Calculated properties

Q: What does r2SCAN meta-GGA give for CsICl6 (R-3) (-4.5% biaxial strain in the (0001) plane)?
A: The optical absorption threshold at 10 per micron is 2.682 eV, the index of refraction n for 589 nm light is 2.644, the absorption index k at 589 nm is 0.000, the index of refraction n for 193 nm light is 0.851 and the absorption index k at 193 nm is 0.000.

Task: estimate the DFT-LDA result for C51H33Cl3O4S4 (P1) (at 2 GPa).
Answer: directionally averaged hole effective mass (harmonic mean) 4.004 mₑ

Q: What does DFT (PBEsol) give for Hf4CB (I41md) (remark: without LO-TO splitting)?
A: The maximum zone-center phonon frequency (no LO-TO splitting) is 611 1/cm.

Task: estimate the r2SCAN+D4 result for ordered InSe0.5S0.5 (P-6m2, #187) (-1% (0001) biaxial strain).
Answer: directionally averaged hole effective mass (harmonic mean) 0.324 mₑ, total energy per atom referenced to zero strain 2.022 meV atom⁻¹ and average in-plane stress (σxx + σyy)/2 (tensile > 0) -0.985 GPa